First-principles data

SiClOC(CH3)(CHC(CH3)(O)) adsorbed on Ru/Si-terminated CsCl-type RuSi(110) | rev-vdW-DF2 | net Bader charge on the adsorbate -0.70 e | work function change on adsorption (one adsorbate per 0.97 nm²) -0.41 eV | highest harmonic wavenumber of the adsorbate 3048 cm-1
diffusion of the Si vacancy along the Σ5 (310)[001] symmetric tilt grain boundary in fluorite NiSi2 | r2SCAN meta-GGA (remark: not checked against measurements) | segregation energy from the same defect in bulk NiSi2 (negative if bound) 0.35 eV
V2N in P-31m, Al_i migration | PBEsol on r²SCAN geometries (remark: not checked against measurements) | migration barrier (within the (001) plane) 1.41 eV | migration barrier (in all three dimensions) 1.72 eV | solution energy at the highest saddle (against bulk Al) 6.80 eV
am-Ga2O3, O atom (bonded to 3 Ga at 1.78 to 2.27 Å), pristine, quenched model 1 | HSE06 on r²SCAN geometries (remark: such values missed their lab check; a learned potential made the glass; the sign means little, as η is near 1) | quadrupole coupling C_Q of ¹⁷O 6.07 MHz
gas-phase dissociation RhMeCl2 → RhCl2 + CH3 | B2GP-PLYP-D3(BJ)//ωB97X-D3(BJ) (remark: not checked against measurements; a ground state's spin is unsure) | bond dissociation energy at 0 K 2.02 eV
gaseous SiF3(NCO) | PBE0-D3(BJ) | Si-F distance (centre to ligand) 1.564 Å | Si-N distance (centre to ligand) 1.665 Å | intrinsic atomic orbital charge on the central Si 2.05 e | Bader charge on the central Si 3.32 e
the gas-phase reaction [Lu(NEt2)3]2 → 2 Lu(NEt2)3 | a collision-limit estimate on ωB97M-V//PBE0-D3(BJ) (remark: not checked against measurements) | log10 of an upper bound on the high-pressure rate constant in s⁻¹ (200 °C) -5.8 | log10 of an upper bound on the high-pressure rate constant in s⁻¹ (300 °C) -1.0 | log10 of an upper bound on the high-pressure rate constant in s⁻¹ (400 °C) 2.4
tetragonal Hf0.5Zr0.5O2:Sc,Nb (P42/nmc, 12.5% Sc and 12.5% Nb relative to all cations), unstressed, disorder represented by a single Hf12Zr12Sc4Nb4O64 quasirandom cell | r²SCAN+rVV10 | effective coordination number of Sc 6.4 | mean bond length of Sc 2.160 Å | effective coordination number of Hf 6.6 | mean bond length of Hf 2.136 Å | effective coordination number of Zr 6.6 | mean bond length of Zr 2.146 Å
F⁻ formation from gaseous CHF3 by electron-induced ion-pair dissociation, leaving CHF2⁺ | PBE0-D3(BJ)//ωB97X-D3(BJ) (remark: not checked against measurements) | thermochemical threshold energy at 0 K 10.85 eV
hydrogenated amorphous silicon carbide (SiC:H) with 42% H (modelled as Si40C44H60), one Ar atom, at one cell's bottleneck, in a ring of 12 Si and 12 C atoms, centred 1.4 Å from the nearest atom of the undisturbed glass, closest contact Ar to H 2.23 Å, at the transition state | r²SCAN+rVV10 (remark: the glass is a bond-switching model) | harmonic wavenumber of the guest with the glass held still (highest mode) 260 cm-1 | harmonic wavenumber of the guest with the glass held still (2nd highest mode) 200 cm-1
O at the asymmetric 52.2° grain boundary (3 -4 0)/(2 -11 10) (Σ75) in fcc Rh, lowest arrangement found, 3.69 solute atoms per nm² | r²SCAN + Landauer transport (remark: this method missed its lab check on pure metals' clean boundaries; the solute changed the boundary's structure; a lower structure may exist) | specific resistance added to the clean boundary's 0.079 fΩ m² | specific resistance 0.493 fΩ m² | mean electron reflection probability (incident from the (3 -4 0) grain) 53.7 % | mean electron reflection probability (incident from the (2 -11 10) grain) 53.2 % | Landauer conductance per area 1.084 ×10¹⁵ S/m²
the aqueous conversion of [Ni(C7H5N2)(H2O)5]⁺ (octahedral, triplet, ligand bound by 1 ring N) to [Ni(C7H6N2)(OH)(H2O)3]⁺ (square pyramidal, triplet, ligand bound by 1 ring N, protonated at ring N), balanced by liquid water; ligand, in any protonation state: benzimidazole | r²SCAN-D4/SMD//B3LYP-D4 with no outer waters (remark: not checked against measurements) | standard Gibbs energy change at 25 °C 15.6 kJ/mol